First-principles data

* free-standing (101) slab of polar orthorhombic (Pca21) HfO2 with 4 cation layers, c as the polar axis, uptake of 3 H2O per surface plus transfer of 1 H⁺ from the positive to the negative surface, cell area 36 Å²: r²SCAN+rVV10 (remark: not checked against measurements; sensitive to the arrangement of H; the k-mesh can miss a band edge) ionisation energy (polarization's positive face) 6.87 eV, ionisation energy (polarization's negative face) 5.72 eV, electron affinity (polarization's positive face) 2.06 eV, electron affinity (polarization's negative face) 0.91 eV, calculated band gap (counting any surface states) 4.81 eV
* atomic Cl adsorbed on Rh(111) precovered with 15.9 Si per nm², 1.01 nm² cell: rev-vdW-DF2 (remark: this method missed its lab check on clean surfaces) adsorption energy (negative if bound) -2.83 eV, change in adsorption energy from the clean surface (positive if weaker) 0.77 eV
* an isolated pair of neutral Mn and I atoms, lowest electronic state found, head-on collision, by centre-of-mass energy: scalar-relativistic CCSD(T) (remark: not checked against measurements) distance of closest approach (at 30 eV) 1.421 Å, distance of closest approach (at 100 eV) 1.129 Å, distance of closest approach (at 300 eV) 0.872 Å, distance of closest approach (at 1000 eV) 0.620 Å
* a-Ta2O5 (4.7 OH/nm²), trimethoxy(propyl)silane adsorbed, 1.27 nm² supercell: transition-state theory on ωB97M-V//r²SCAN+rVV10 (remark: not checked against measurements; one patch of a glass that a learned potential made; the slab has a lower form) Arrhenius activation energy of molecular desorption (250 °C) 1.62 eV, log10 of the rate constant of molecular desorption in s⁻¹ (150 °C) 2.2, log10 of the rate constant of molecular desorption in s⁻¹ (250 °C) 6.0, log10 of the rate constant of molecular desorption in s⁻¹ (350 °C) 8.4, log10 of the rate constant of molecular desorption in s⁻¹ (450 °C) 10.2
* O_i at the a-SiO2/a-InGaZnO4 interface (model no. 2), in amorphous InGaZnO4, 1.1 Å from interface 2, coordinated by 2 In and 1 Zn in charge state +2 and by 2 In and 1 Zn in charge state -2: HSE06 (remark: one site in one model; the defect moves or rebonds away from this site) net spin moment (charge state +2) 2 μB, length of the O atom's shortest bond, to Zn (charge state +2) 2.128 Å, intrinsic atomic orbital (IAO) charge of the O atom (charge state +2) -0.59 e, largest Hirshfeld spin of one atom, on O (charge state +2) 0.77 μB
* zinc-blende Si0.5Ge0.5, Ge self-interstitial (Ge_i), ordered phase of the alloy, minimum-energy defect configuration at each q: DD-r²SCAN (remark: the same atoms are lower as another defect; not checked against measurements) lowest principal value of the elastic dipole (positive if it expands the crystal) (charge 0) 5.3 eV, middle principal value of the elastic dipole (positive if it expands the crystal) (charge 0) 7.6 eV, highest principal value of the elastic dipole (positive if it expands the crystal) (charge 0) 16.1 eV
* amorphous In-Ga-Zn oxide (In:Ga:Zn = 4:2:3), metal with a share of the trapped electrons at an O vacancy (charge 0): r2SCAN (remark: such values missed their lab check, which had only other elements; a learned potential made the glass; some sites may ionize in a larger cell; some sites include a lasting rearrangement of the glass) size of the quadrupole coupling C_Q of ¹¹⁵In (mean over the 7 sites where it's bonded to 5 O) 171 MHz
* an O vacancy with added H near the interface of amorphous Al2O3 on amorphous InGaZnO4, 5.1 Å into the amorphous Al2O3 from interface 2: HISS (remark: one site in one model; includes a wider rearrangement of the stack; a lower structure may be missing; the passivant doesn't stay bonded at the defect; its depth differs with its charge; not checked against measurements) binding energy (positive if bound) relative to a free H atom (Fermi level at the VBM of amorphous InGaZnO4) 5.82 eV, binding energy (positive if bound) relative to a free H atom (Fermi level at mid-gap of amorphous InGaZnO4) 4.04 eV, binding energy (positive if bound) relative to a free H atom (Fermi level at the CBM of amorphous InGaZnO4) 2.26 eV